A neutral missing strontium atom (v_Sr) in Ga2SrH2 [#164] (30-atom cell) was studied in DFT-PBE, where its avg. 1NN radial relaxation around the defect (+ outward, − inward) equals 0.059 Å and its greatest distance moved by any host atom equals 0.103 Å. Within DFT-PBE, a neutral germanium antisite on the selenium site (Ge_Se) (site 1 of 3) in CuLa3GeSe7 [#173] (24-atom cell) is found to have an avg. 1NN radial relaxation around the defect (+ outward, − inward) of -0.022 Å and a greatest distance moved by any host atom of 0.118 Å. A neutral Si vacancy (next to 4 Ni) in CoNi2Si6 [P-3m1] (36-atom cell) was studied in DFT-PBE, where its avg. 1NN radial relaxation around the defect (+ outward, − inward) equals 0.034 Å and its greatest distance moved by any host atom equals 0.056 Å. Within DFT (r2SCAN), a neutral missing iodine atom (v_I) in Al2La2I [#194] (30-atom cell) is found to have an avg. 1NN radial relaxation around the defect (+ outward, − inward) of -0.057 Å and a greatest distance moved by any host atom of 0.061 Å. A neutral missing gallium atom (v_Ga) (site 2 of 4) in Al2Ga4P5Sb [#1] (24-atom cell) was studied in DFT-PBEsol, where its avg. 1NN radial relaxation around the defect (+ outward, − inward) equals -0.135 Å and its greatest distance moved by any host atom equals 0.187 Å. A neutral missing copper atom (v_Cu) in In2CuLiSe4 [#82] (32-atom cell) was studied in DFT-PBEsol, where its avg. 1NN radial relaxation around the defect (+ outward, − inward) equals -0.134 Å and its greatest distance moved by any host atom equals 0.152 Å. Within rev-vdW-DF2, a neutral missing bromine atom (v_Br) in CrOBr [#59] (24-atom cell) is found to have an avg. 1NN radial relaxation around the defect (+ outward, − inward) of 0.014 Å and a greatest distance moved by any host atom of 0.130 Å. Within DFT-PBEsol, a neutral missing nitrogen atom (v_N) (site 1 of 4) in ordered In0.25Al0.75N [#8] (32-atom cell) is found to have an avg. 1NN radial relaxation around the defect (+ outward, − inward) of -0.057 Å and a greatest distance moved by any host atom of 0.260 Å.